DFT results

Rh (elemental rhodium) (space group Fm-3m), foreign W atom on the (111) crystal face, unreconstructed stepped (332) slab, type-B close-packed step edge with a triangular microfacet, terraces 12.3 Å across, 8.0 Å of step per W impurity, with W on an outermost-layer Rh site at the centre of the terrace taken as zero by DFT-PBEsol (remark: not checked against measurements) => E_site (solute replacing Rh at the step edge) 0.22 eV, site energy E_site of an impurity substituting for an outermost-layer Rh atom at the bottom of the step -0.56 eV, site energy E_site as an adatom attached to the step edge (bulk reference for the extra host Rh atom) 1.22 eV, terrace adatom site energy E_site (bulk reference for the extra host Rh atom) 2.43 eV
β-Si3N4(10-10) with 4.5 NH2 and 4.5 NH per nm², after replacing 0.8 NH2 per nm² by Cl, reaction NH2(surface) + 1/2 Cl2(g) → Cl(surface) + 1/2 N2(g) + H2(g), 1.32 nm² cell by HSE06//r2SCAN+rVV10 (remark: not checked against measurements) => average reaction energy from zero to this coverage -0.23 eV
the reaction Ru(CH2CHCHCH2)(PhEt)* → Ru(CH2CHCHCH)(PhEt)* + H* on Ru(10-15) precovered with 5.9 NH per nm², 1.69 nm² cell, PhEt: ethylbenzene by optB88-vdW//rev-vdW-DF2 (remark: the same calculation in rev-vdW-DF2 missed its lab check on clean surfaces' barriers; the layer rearranges into a higher form than its reference, and a lower one may exist; the search may have missed a lower arrangement of the layer) => ETS − EIS, with the adsorbed reactant as initial state 0.85 eV, transition-state energy relative to the gas-phase reactant -2.11 eV
clean Pt(111), surface Pt atom (bonded to 9 Pt, and to O of the adsorbate; level with the adsorbate-free surface's top heavy atom; one of 2 alike) beside the adsorbed product of the step OMe* → O* + CH3* (earlier: OMe is adsorbed alone), 0.94 nm⁻² coverage by RPBE ΔSCF on r2SCAN+rVV10 geometries (remark: the program warned about the relaxation's electronic state; the product may have lower forms) => Pt 4f7/2 core-level binding energy relative to EF (calibrated against one experimental peak) 71.27 eV, Pt 4f7/2 binding energy shift relative to the substrate peak 0.20 eV